First-principles data

r2SCAN + Landauer transport gives the Σ11 (554)/(-1-18)[1-10] asymmetric tilt grain boundary in bcc Nb (remark: this method missed its lab check; may not be converged) a RA product of 0.682 fΩ m², a mean electron reflection probability for incidence from the (554) grain of 55.9 %, a mean electron reflection probability for incidence from the (-1-18) grain of 57.0 % and an area-normalised Landauer conductance, G/A of 0.8277 ×10¹⁵ S/m².